crystal & system & method & remark & final-state energy relative to the isolated neutral site and gas-phase NH3 [eV] \\
\hline
a regular In-O bond near the interface of amorphous Al2O3 on amorphous InGaZnO4 & 2.0 Å into the amorphous InGaZnO4 from interface 1, total charge 0, reaction: In-O + NH3 → In-NH2 + H-O & hybrid DFT (HSE06) & one path at one site in one model; the bonds that change differ from those named; an end point may not be fully relaxed; the path dips below its end; not checked against measurements & 0.69 \\